When C17H13BrN4O2S [#2] is calculated with r²SCAN+rVV10 shifted to the HSE06 gap, the long-wavelength refractive index is 1.90, the clamped-ion dielectric permittivity ε(∞) is 3.61, the 589 nm refractive index is 1.98, the birefringence Δn at long wavelengths is 0.527, the 589 nm birefringence is 0.642 and the constringence is 13.

When Ra2UTiO6 [I4/mmm] is calculated with r²SCAN+U, the net spin moment is 0.00 μB/atom.

When NbScO4 [#65] is calculated with r2SCAN, the G is 97.9 GPa, the modulus of elasticity is 253 GPa, the negative ratio of transverse to axial strain is 0.29, the ρ is 4.71 g/cc, the bulk modulus (K) is 196 GPa and the universal anisotropy is 2.1.

When Bi14O24S [#8] is calculated with r2SCAN, the b-axis electron effective mass is 0.49 m₀, the effective electron mass at 19° to the ab-plane normal is 1.0 m₀ and the effective electron mass at 19° to the a direction is 1.3 m₀.

We ran r2SCAN on PdTaSi [#62] and found that its single-crystal elastic constant C44 is 106 GPa, its single-crystal elastic constant C55 is 92.3 GPa and its single-crystal elastic constant C66 is 129 GPa.

When AgCu7 [#139] is calculated with r2SCAN, the imaginary part of the interband dielectric function at 3 eV is 6.3 and the imaginary part of the interband dielectric function at 5 eV is 6.3.

We ran r2SCAN on InAgZr [#187] and found that its (ρλ)_max (worst transport axis) is 54.2 ×10⁻¹⁶ Ω m².

When Cu2Pd2Sc [#12] is calculated with r2SCAN, the plasma frequency ω_p is 5.04 eV, the rms Fermi velocity ⟨v_F²⟩^(1/2) is 5.54 ×10⁵ m/s, the bulk resistivity × electron mean free path is 11.1 ×10⁻¹⁶ Ω m², the lowest plasma frequency ω_p is 4.69 eV, the maximum plasma energy ħω_p is 5.26 eV and the ρ × λ (best axis) is 9.88 ×10⁻¹⁶ Ω m².

We ran r2SCAN on szaibelyite (Mg2B2O6H2) and found that its density-of-states mass of conduction electrons is 0.49 m₀, its effective DOS N_c (T = 300 K) is 8.5e+18 per cm³, its ΔE to next CB is 0.79 eV, its hole effective mass m_h* is 15 m₀, its hole DOS effective mass is 16 m₀ and its N_v at 300 K is 1.6e+21 per cm³.

We ran r2SCAN on GaY3O [#63] and found that its net spin moment is 0.00 μB/atom.

We ran r2SCAN on AlPt2CaSi [#119] and found that its real permittivity ε′ at 633 nm is -16 and its imaginary part of the dielectric constant at a wavelength of 633 nm is 15.

When CoSiC4O4F3 [#64] is calculated with r²SCAN+U+rVV10, the ⟨q_Bader⟩(Co) is 0.36 e, the ⟨q_Bader⟩(Si) is 2.70 e, the ⟨q_Bader⟩(C) is 1.05 e, the ⟨q_Bader⟩(O) is -1.17 e and the ⟨q_Bader⟩(F) is -0.87 e.

We ran r2SCAN on ThCu2Bi2O4Te2 [#139] and found that its formation energy per atom is -1.56 eV/atom.

When HgC2NH2I2 [#2] is calculated with r²SCAN+rVV10, the formation energy per atom is -0.10 eV/atom.

We ran r2SCAN on La2BC2 [#139] and found that its unscreened Drude plasma energy is 4.29 eV, its minimum unscreened plasma energy over polarizations is 3.58 eV, its lowest volume plasmon energy E_p is 5.60 eV, its percentage of solar radiation absorbed by an opaque slab is 60 %, its T_vis of a 10 nm film is 69 % and its hyperbolic spectral bandwidth Δ(ħω) is 0.00 eV.

We ran r2SCAN on Pd2Ca3Si4 [#12] and found that its 450 nm reflectance is 46 %, its 550 nm reflectance is 44 %, its 633 nm reflectance is 44 % and its 650 nm reflectance is 46 %.

We ran r2SCAN on Ga3AuLa2 [#69] and found that its formation energy per atom is -0.82 eV/atom.

When GaCu4Ni4 [#139] is calculated with r2SCAN, the modulus of the copper nuclear quadrupole coupling e²Qq/h is 11.1 MHz, the highest nuclear quadrupole resonance frequency of copper is 5.98 MHz, the electric field gradient V_zz at Ga is 2.74 ×10²¹ V/m², the EFG asymmetry parameter η at the Ga site is 0.00, the modulus of the gallium nuclear quadrupole coupling e²Qq/h is 11.3 MHz and the highest nuclear quadrupole resonance frequency of gallium is 5.67 MHz.

We ran r2SCAN on Ga10PtLa2 [#139] and found that its formation energy per atom is -0.63 eV/atom.

We ran r2SCAN on Y2RuAuGa4 [Amm2] and found that its ⟨q_Bader⟩(Y) is 1.69 e, its ⟨q_Bader⟩(Ru) is -1.19 e, its ⟨q_Bader⟩(Au) is -1.44 e and its ⟨q_Bader⟩(Ga) is -0.19 e.

When PN4H8Cl [Pbcn] is calculated with r²SCAN+rVV10, the pressure coefficient of the band gap dE_g/dP is 186 meV/GPa, the theoretical hydrostatic deformation potential of the gap (dE_g/dlnV) is -2.49 eV, the theoretical derivative of the smallest direct gap with respect to ln V is -2.49 eV and the bulk modulus (K) is 13.4 GPa.

When Al3ZnMg [#11] is calculated with r2SCAN, the single-crystal elastic constant C46 is 0.4 GPa.

When Zr6SnBi2 [P-62m] is calculated with r2SCAN, the CIELAB lightness is 75, the redness (a*) is 12, the b* is 13 and the C*_ab is 18.

When Sr8Ir2In [C2/m] is calculated with r2SCAN (remark: elastically unstable), the single-crystal elastic constant C11 is 46.9 GPa, the single-crystal elastic constant C12 is 17.6 GPa, the single-crystal elastic constant C13 is 17.7 GPa, the single-crystal elastic constant C22 is 54.1 GPa, the single-crystal elastic constant C23 is 13.7 GPa and the single-crystal elastic constant C33 is 38.6 GPa.

When Ga4Pd3Ca2Si [#115] is calculated with r2SCAN, the imaginary part of the interband dielectric function at 3 eV is 8.0 and the imaginary part of the interband dielectric function at 5 eV is 5.9.

When ordered Rb1.5K0.5MgH4 [#164] is calculated with r2SCAN, the formation energy relative to the convex hull is 42 meV/atom, the crystal binding energy relative to isolated atoms is 2.09 eV/atom and the ρ is 2.05 g/cc.

We ran r2SCAN on Sc3RhPt3 [R-3] and found that its 450 nm reflectance is 44 %, its 550 nm reflectance is 50 %, its 633 nm reflectance is 55 % and its 650 nm reflectance is 56 %.

When GaPt3Ca2 [#166] is calculated with r2SCAN (remark: metallic, and in good metals electrons carry most of the heat), the K/G is 2.40, the speed of sound (longitudinal) is 4.23 km s⁻¹, the sound velocity v_T (shear mode) is 2.19 km s⁻¹, the average sound velocity is 2.45 km s⁻¹, the θ_Debye is 276 K and the κ_ph,min is 0.69 W m⁻¹ K⁻¹.

We ran r2SCAN on ordered Cs0.5Li0.5NH2 [#180] and found that its density-of-states mass of conduction electrons is 0.47 m₀, its effective DOS N_c (T = 300 K) is 8.2e+18 per cm³, its ΔE to next CB is 1.31 eV, its hole effective mass m_h* is 7.7 m₀, its hole DOS effective mass is 14 m₀ and its N_v at 300 K is 1.3e+21 per cm³.

We ran r²SCAN+rVV10 on Sc5AsTe5 [#12] and found that its CIELAB lightness is 65, its redness (a*) is -3, its b* is -3 and its C*_ab is 4.

When NiRbH3 [#194] is calculated with r²SCAN shifted to the HSE06 gap, the theoretical energy difference ΔE (absorption onset minus band gap) is 0.00 eV, the energy at which direct absorption first reaches 10 per micrometre is 2.99 eV, the direct optical absorption coefficient α at λ = 589 nm is 0.00 per μm and the ideal solar cell efficiency for a 0.5 μm thick absorber with direct absorption only is 5.5 %.

We ran r2SCAN on Li6NpO6 [R-3m] and found that its density-of-states mass of conduction electrons is 49 m₀, its effective DOS N_c (T = 300 K) is 8.5e+21 per cm³, its energy difference from the first conduction band to the next with the same spin is 0.00 eV, its hole DOS effective mass is 39 m₀, its N_v at 300 K is 6.1e+21 per cm³ and its ΔE to next VB (same spin) is 0.73 eV.